First-principles data

Compound & Symmetry & System & Method & Remark & Result \\
\hline
hydroxylated monoclinic ZrO2(-111), with 4.5 bridging OH per nm² & - & surface O atom (bonded to 2 H and Zr; donating an H bond to Cl; 0.9 Å above the adsorbate-free surface's top heavy atom) beside reacted HCl (split into Cl (on Zr) and H (on O)), coverage 0.75 per nm² & r2SCAN+rVV10 & other products may be lower & smallest bond length d(O–H) 0.97 Å; largest bonded O–H distance 0.99 Å; bond length d(O-Zr) 2.31 Å; H···acceptor distance of the hydrogen bond donated to Cl 2.14 Å \\
two-atom system of uncharged Si and Ru in free space & - & lowest-energy electronic solution found, classical scattering integral over the repulsive part of the pair potential, energy as ECM & scalar-relativistic Hartree-Fock & not checked against measurements & diffusion cross section at 100 eV 3.69 Å²; diffusion cross section at 300 eV 2.25 Å²; diffusion cross section at 1000 eV 1.12 Å²; diffusion cross section at 3000 eV 0.539 Å² \\
β-Si3N4(0001) with 6.0 OH/nm² and 6.0 NH/nm² & - & reaction OH* + BuSH → SBu* + H2O (BuSH = butanethiol), 1.50 nm² supercell & ωB97M-V//r2SCAN+rVV10 & not checked against measurements; the slab has a lower form & ΔEr for forming the adsorbed products from the non-interacting reactants 0.30 eV; net reaction energy with reactants and products at infinite separation 0.73 eV; reaction energy including product desorption, relative to the separated reactants, with the surface annealed 0.34 eV; ΔE_des (gaseous product) 0.43 eV \\
indium gallium zinc oxide (InGaZnO4) & P2/m & Se-for-O substitution, Ga and Zn ordered in rows, charge 0, on the O site with 1 Ga at 1.94 Å and 3 In at 2.21 to 2.23 Å, atom: In with 5 O at 2.11 to 2.29 Å and 1 Se at 2.52 Å, 2.5 Å from the defect & r2SCAN ΔSCF & such values missed their lab check, which had only other elements & In 3d core-level shift relative to the same site in the perfect crystal -0.01 eV; In 3d BE shift referenced to the mean over In sites in the pristine host 0.01 eV; In 3d initial-state CLS vs. the equivalent site in defect-free bulk 0.17 eV; screening contribution to the In 3d binding-energy shift with respect to the corresponding site in the pristine crystal -0.18 eV \\
the gas-phase dissociative ionization e⁻ + SiF3(hfac) → SiF3 + hfac⁺ (rearranged) + 2 e⁻ & - & hfac: hexafluoroacetylacetonato & PBE0-D3(BJ)//ωB97X-D3(BJ) & not checked against measurements & thermochemical reaction threshold ΔE(0 K) 14.49 eV \\
monoclinic hafnium dioxide & - & interstitial N next to a Zr-for-Hf substitution, charge +2, C1 symmetry, local vibrational mode: the highest of 2 & RPBE at r2SCAN's lattice & its lab check passed, but had no case like this & harmonic frequency ω 1060 cm⁻¹ \\
O diffusion along the coincidence interface of Rh(111) with Ta-terminated WC-type TaN(0001) & - & matched at 16:13 surface cells, rotated by 13.9°, TaN strained by 1.5% and 1.5% & RPBE & the same calculation in r2SCAN missed its lab check; an idealized interface & energy penalty for substitutional occupancy by O relative to its most stable state there 1.26 eV; energy difference between interstitial O and the most stable state of O there 0.00 eV \\
Ti(N(CH3)2)2(CH3)Cl adsorbed on Al-terminated γ-TiAl(110) & - & - & RPBE//rev-vdW-DF2 & the same calculation in rev-vdW-DF2 missed its lab check & formation energy relative to Ti(s), CH4(g), NH3(g), HCl(g) and H2(g) 2.81 eV \\